Computed values

ZrWN2 in P-6m2, neutral W-on-Zr antisite, 32-atom cell, from the pure elements
functional: DFT-HSE06
remark: doubtful: it includes the strain energy of another functional's geometry
formation energy E_f: 3.51 eV

TiAu2Cu(110) slab in #123, 8.4 Å slab
functional: DFT-HSE06
net magnetic moment μ: 0.28 μB/atom

Pd5Sn in R32, (10-10) surface, 5.5 Å film
functional: HSE12s
electron work function: 4.89 eV

Zr3Pd4As4 in I-42m
functional: HISS
calculated bandgap: 0.79 eV

CaPt2GaSi in #67, Pt-site Fe (5-fold site), 1/12 substitution
functional: DFT-r2SCAN
electronic density of states near the Fermi level (within about 0.4 eV): 0.516 states/eV per atom
spin polarisation of the electronic states near the Fermi level: -4.24 %
M_tot per cell: 2.879 μB
maximum spin magnetic moment on a single atom: 2.587 μB

Nb4InGaC2 in #187, neutral Ar at an interstitial site, 32 atoms/cell
functional: HISS
electronic density of states near the Fermi level (within about 0.4 eV): 0.306 states/eV per atom

Ag7AuSn in #44
functional: DFT-r2SCAN
ΔEf: -0.01 eV/atom

Hg2GeSiP4 in #82
functional: DFT-HSE06
mean atomic volume: 21.7 Å3/atom

Hg2Zn2S3Se in #8
functional: WC
hole eff. mass (directional harmonic avg.): 0.173 m0

Pd3Al in #140
functional: DFT-PBEsol
B0: 186 GPa

Zr3Fe2Cu(110) slab in #123, 6.6 Å slab
functional: DFT-HSE06
remark: doubtful: it includes the strain energy of another functional's geometry
surface formation energy: 2.12 J/m2

RuPdGa2, (110) film, about 9 Å thick, with Sn for the outermost Ga
functional: DFT-r2SCAN
electronic density of states near the Fermi level (within about 0.2 eV): 0.404 states/eV per atom